When the MgB₂O₄ (401̄) surface in C2/c (O-terminated, with BO beneath) is calculated with r2SCAN meta-GGA, the filled surface states above valence top is 0.56 eV, the empty surface states below conduction bottom is 1.42 eV and the tensile surface stress averaged over directions is 0.2 N/m.
We ran r²SCAN+U on the (001) surface of SrTi4O8 in C2/m (ending in half a plane of Sr over 4 O) (remark: The ionisation energy lies outside the usual range, so it may be wrong) and found that its filled surface states above valence top is 0.10 eV and its tensile surface stress averaged over directions is -0.5 N/m.
We ran r2SCAN meta-GGA on a (100)-oriented surface of barium monoferrite (Fe₂BaS₄) in I4/m (S-terminated, with S and BaFe₂ beneath) and found that its filled surface states above valence top is 0.14 eV and its tensile surface stress averaged over directions is 0.9 N/m.
We ran r2SCAN meta-GGA on the CdBeSi₂As₄ (100) surface in I4̄ (terminated by 2 As, with BeCdSi₂ beneath) and found that its filled surface states above valence top is 0.12 eV and its tensile surface stress averaged over directions is 1.3 N/m.